Calculated properties

Q: What does a collision-limit estimate on ωB97M-V//PBE0-D3(BJ) give for the gas-phase reaction BMe → B + Me (remark: not checked against measurements)?
A: The upper-bound log10 k(p→∞) at 200 °C, with k in s⁻¹ is -27.2, the upper-bound log10 k(p→∞) at 300 °C, with k in s⁻¹ is -19.6 and the upper-bound log10 k(p→∞) at 400 °C, with k in s⁻¹ is -14.2.

Q: What does a collision-limit estimate on PBE0-D3(BJ) give for the gas-phase reaction W(CO)5(PEt3) → W(CO)4(PEt3) + CO (remark: not checked against measurements)?
A: The upper-bound log10 k(p→∞) at 200 °C, with k in s⁻¹ is -3.7, the upper-bound log10 k(p→∞) at 300 °C, with k in s⁻¹ is 0.1 and the upper-bound log10 k(p→∞) at 400 °C, with k in s⁻¹ is 2.8.

Q: What does a collision-limit estimate on r2SCAN-D4//PBE0-D3(BJ) give for the gas-phase reaction As(OSiMe3)3 → As(OSiMe3)2 + OSiMe3 (remark: not checked against measurements)?
A: The upper-bound log10 k(p→∞) at 200 °C, with k in s⁻¹ is -20.9, the upper-bound log10 k(p→∞) at 300 °C, with k in s⁻¹ is -13.6 and the upper-bound log10 k(p→∞) at 400 °C, with k in s⁻¹ is -8.4.

Task: estimate the a collision-limit estimate on PBE0-D3(BJ) result for the gas-phase reaction AlH3(OH2) → AlH3 + H2O (remark: not checked against measurements).
Answer: upper-bound log10 k(p→∞) at 200 °C, with k in s⁻¹ 7.4, upper-bound log10 k(p→∞) at 300 °C, with k in s⁻¹ 8.9 and upper-bound log10 k(p→∞) at 400 °C, with k in s⁻¹ 9.9

Task: estimate the a collision-limit estimate on r2SCAN-D4//PBE0-D3(BJ) result for the gas-phase reaction AlHI2 → AlHI + I (remark: not checked against measurements).
Answer: upper-bound log10 k(p→∞) at 200 °C, with k in s⁻¹ -19.4, upper-bound log10 k(p→∞) at 300 °C, with k in s⁻¹ -13.1 and upper-bound log10 k(p→∞) at 400 °C, with k in s⁻¹ -8.7

Q: What does a collision-limit estimate on ωB97M-V//PBE0-D3(BJ) give for the gas-phase reaction Mo(NtBu)2I2 → Mo(NtBu)2I + I (remark: not checked against measurements)?
A: The upper-bound log10 k(p→∞) at 200 °C, with k in s⁻¹ is -11.8, the upper-bound log10 k(p→∞) at 300 °C, with k in s⁻¹ is -6.6 and the upper-bound log10 k(p→∞) at 400 °C, with k in s⁻¹ is -3.0.

Q: What does a collision-limit estimate on CCSD(T)//PBE0-D3(BJ) give for the gas-phase reaction As(NMe2)3 → As(NMe2)2 + NMe2 (remark: not checked against measurements)?
A: The upper-bound log10 k(p→∞) at 200 °C, with k in s⁻¹ is -6.4, the upper-bound log10 k(p→∞) at 300 °C, with k in s⁻¹ is -1.7 and the upper-bound log10 k(p→∞) at 400 °C, with k in s⁻¹ is 1.5.

Q: What does a collision-limit estimate on ωB97M(2)//PBE0-D3(BJ) give for the gas-phase reaction TeCl(NH2) → TeCl + NH2 (remark: not checked against measurements; spin-orbit coupling is treated only roughly)?
A: The upper-bound log10 k(p→∞) at 200 °C, with k in s⁻¹ is -9.1, the upper-bound log10 k(p→∞) at 300 °C, with k in s⁻¹ is -4.5 and the upper-bound log10 k(p→∞) at 400 °C, with k in s⁻¹ is -1.3.

Q: What does a collision-limit estimate on r2SCAN-D4//PBE0-D3(BJ) give for the gas-phase reaction ReI(CO)5 → ReI(CO)4 + CO (remark: not checked against measurements)?
A: The upper-bound log10 k(p→∞) at 200 °C, with k in s⁻¹ is 2.7, the upper-bound log10 k(p→∞) at 300 °C, with k in s⁻¹ is 5.4 and the upper-bound log10 k(p→∞) at 400 °C, with k in s⁻¹ is 7.3.

Q: What does a collision-limit estimate on ωB97M-V//PBE0-D3(BJ) give for the gas-phase reaction Ru(hfac)2(CO)2 → Ru(hfac)2(CO) + CO (hfac: hexafluoroacetylacetonato) (remark: not checked against measurements)?
A: The upper-bound log10 k(p→∞) at 200 °C, with k in s⁻¹ is -0.1, the upper-bound log10 k(p→∞) at 300 °C, with k in s⁻¹ is 3.0 and the upper-bound log10 k(p→∞) at 400 °C, with k in s⁻¹ is 5.2.

Task: estimate the a collision-limit estimate on PBE0-D3(BJ) result for the gas-phase reaction TaF4(NHMe) → TaF4 + NHMe (remark: not checked against measurements).
Answer: upper-bound log10 k(p→∞) at 200 °C, with k in s⁻¹ -21.9, upper-bound log10 k(p→∞) at 300 °C, with k in s⁻¹ -14.7 and upper-bound log10 k(p→∞) at 400 °C, with k in s⁻¹ -9.7

Task: estimate the a collision-limit estimate on CCSD(T)//PBE0-D3(BJ) result for the gas-phase reaction GeMe3(vinyl) → GeMe3 + vinyl (remark: not checked against measurements).
Answer: upper-bound log10 k(p→∞) at 200 °C, with k in s⁻¹ -22.1, upper-bound log10 k(p→∞) at 300 °C, with k in s⁻¹ -14.9 and upper-bound log10 k(p→∞) at 400 °C, with k in s⁻¹ -9.9

Q: What does a collision-limit estimate on CCSD(T)//PBE0-D3(BJ) give for the gas-phase reaction SiI(OMe)3 → Si(OMe)3 + I (remark: not checked against measurements)?
A: The upper-bound log10 k(p→∞) at 200 °C, with k in s⁻¹ is -21.3, the upper-bound log10 k(p→∞) at 300 °C, with k in s⁻¹ is -14.6 and the upper-bound log10 k(p→∞) at 400 °C, with k in s⁻¹ is -9.9.

Q: What does a collision-limit estimate on r2SCAN-D4//PBE0-D3(BJ) give for the gas-phase reaction YCp3(NH3) → YCp3 + NH3 (remark: not checked against measurements)?
A: The upper-bound log10 k(p→∞) at 200 °C, with k in s⁻¹ is 8.5, the upper-bound log10 k(p→∞) at 300 °C, with k in s⁻¹ is 9.9 and the upper-bound log10 k(p→∞) at 400 °C, with k in s⁻¹ is 10.9.

Task: estimate the a collision-limit estimate on CCSD(T)//PBE0-D3(BJ) result for the gas-phase reaction Zr(NMe2)3(OH) → Zr(NMe2)2(OH) + NMe2 (remark: not checked against measurements).
Answer: upper-bound log10 k(p→∞) at 200 °C, with k in s⁻¹ -21.9, upper-bound log10 k(p→∞) at 300 °C, with k in s⁻¹ -14.8 and upper-bound log10 k(p→∞) at 400 °C, with k in s⁻¹ -9.8

Task: estimate the a collision-limit estimate on CCSD(T)//PBE0-D3(BJ) result for the gas-phase reaction TaCl5(thf) → TaCl5 + THF (thf: tetrahydrofuran) (remark: not checked against measurements).
Answer: upper-bound log10 k(p→∞) at 200 °C, with k in s⁻¹ 6.8, upper-bound log10 k(p→∞) at 300 °C, with k in s⁻¹ 8.9 and upper-bound log10 k(p→∞) at 400 °C, with k in s⁻¹ 10.3